Calculated properties

crystal  symmetry  case  observed  theory  remark  result
Ag7In6  R-3m  (10-11) surface, 14.4 Å film  -  r²SCAN  -  surface energy per unit area 0.56 J/m^2
ordered InSe0.75S0.25  -  free-standing 2D crystal  -  r²SCAN+D3(BJ)  doubtful  ionization potential (IP) 6.33 eV
U3As4 (uranium arsenide)  I-43d  -  a = 8.521 Å (Th3P4 type)  PBEsol  -  a 8.366 Å
Cr-Rh compound CrRh3  I4/mmm  (1 0 0) slab, 3.7 Å thick film  -  r²SCAN  doubtful  WF 4.62 eV
MgLaCu2Ga2  P-3m1  -  -  HSE06  -  calculated energy band gap 0.00 eV
SrAuP  I41md  (100) surface, 8.5 Å film  -  r²SCAN+D3(BJ)  -  N(E) within ~0.2 eV of EF 0.368 states/eV per atom
Ti-Ru-Ni-Al compound Ti3Ru3Ni2Al2  Amm2  (0 1 0) slab, 4.1 Å thick film  -  HSEsol  -  N(E) within ~0.2 eV of EF 0.486 states/eV per atom
Ba3FeSn2O9  P-3m1  neutral O interstitial, 30-atom cell  -  PBEsol+DMFT  -  maximum PM-phase persistent d-shell moment 3.858 Bohr magnetons; largest instantaneous d-electron local moment 3.978 Bohr magnetons
K2YSbTe4  P2/m  Sb_Y⁰, relative to the pure elements, supercell of 32 atoms  -  HSE06  doubtful: it includes the strain energy of another functional's geometry  defect formation enthalpy ΔHf 4.24 eV
Mg-Sc-Pd compound Mg2Sc2Pd  I4/mmm  (1 1 0) slab, 9.2 Å thick film  -  PBEsol  -  surface energy per unit area 1.09 J/m^2
RbZn4P3  R-3m  neutral Zn vacancy (4-fold site), 32-atom cell  -  r²SCAN  -  average outward breathing displacement of the defect's nearest neighbours 0.028 Å; maximum host-atom displacement 0.362 Å
copper metasilicate  Pmma  Bi_Si, sublattice concentration 1/6  -  r²SCAN+rVV10  not the ground state  largest on-site spin moment 0.718 Bohr magnetons